First-principles data

[ωB97X-D3(BJ)] gaseous La(NMe2)3⁻, doublet, anion of: tris(dimethylamido)lanthanum: zero point energy (ZPE) = 6.539 eV
[ωB97X-D3(BJ)] gaseous Y(NMe2)2(OH), name: bis(dimethylamido)(hydroxo)yttrium: zero point energy (ZPE) = 4.750 eV
[ωB97X-D3(BJ)] gaseous Sc(SMe)3, name: tris(methanethiolato)scandium: zero point energy (ZPE) = 3.203 eV
[ωB97X-D3(BJ)] gaseous YH(OiPr)2, name: hydridodiisopropoxoyttrium: zero point energy (ZPE) = 5.454 eV
[ωB97X-D3(BJ)] gaseous Se(NH2)(NEt2)⁺, doublet, cation of: amido(diethylamido)selenium (remark: the ion is at best metastable): zero point energy (ZPE) = 4.542 eV
[ωB97X-D3(BJ)] gaseous MnCp(CO)2(N2), name: dicarbonyl(cyclopentadienyl)(dinitrogen)manganese: zero point energy (ZPE) = 3.060 eV
[ωB97X-D3(BJ)] gaseous SePh2, name: diphenylselenium: zero point energy (ZPE) = 5.001 eV
[ωB97X-D3(BJ)] gaseous WCl5(NMe3), name: pentachloro(trimethylamine)tungsten: zero point energy (ZPE) = 3.611 eV
[ωB97X-D3(BJ)] gaseous BBr3(NHMe2)⁺, doublet, cation of: tribromo(dimethylamine)boron: zero point energy (ZPE) = 2.838 eV
[ωB97X-D3(BJ)] gaseous NbCl5(NMe3)⁺, doublet, in loosely held pieces, cation of: pentachloro(trimethylamine)niobium: zero point energy (ZPE) = 3.464 eV
[ωB97X-D3(BJ)] gaseous Hf(NHMe)(NMe2)3, name: tris(dimethylamido)(methylamido)hafnium: zero point energy (ZPE) = 8.122 eV
[ωB97X-D3(BJ)] gaseous PH2(NiPr2), name: (diisopropylamino)phosphine: zero point energy (ZPE) = 5.849 eV
[ωB97X-D3(BJ)] gaseous Mg(OiPr)2⁻, doublet, anion of: diisopropoxomagnesium: zero point energy (ZPE) = 5.291 eV
[ωB97X-D3(BJ)] gaseous Te(NH2)(NEt2), name: amido(diethylamido)tellurium: zero point energy (ZPE) = 4.509 eV
[ωB97X-D3(BJ)] gaseous Fe(iPr-amd)2, name: bis(N,N'-diisopropylacetamidinato)iron: zero point energy (ZPE) = 13.355 eV
[ωB97X-D3(BJ)] gaseous Co(OAc)3⁺, doublet, cation of: tris(acetato)cobalt: zero point energy (ZPE) = 4.289 eV
[ωB97X-D3(BJ)] gaseous Pt(vtms)(CO)2⁻, doublet, anion of: dicarbonyl(vinyltrimethylsilane)platinum: zero point energy (ZPE) = 4.624 eV
[ωB97X-D3(BJ)] gaseous Hf(NMe2)3(NSi2H6)⁺, doublet, rearranged, cation of: tris(dimethylamido)(disilylamido)hafnium: zero point energy (ZPE) = 8.254 eV
[ωB97X-D3(BJ)] gaseous CuCl(NMe3)⁻, doublet, in loosely held pieces, anion of: chloro(trimethylamine)copper (remark: the ion is at best metastable): zero point energy (ZPE) = 3.329 eV
[ωB97X-D3(BJ)] gaseous Ti(OMe)4(SMe2), name: (dimethyl sulfide)tetramethoxotitanium: zero point energy (ZPE) = 6.693 eV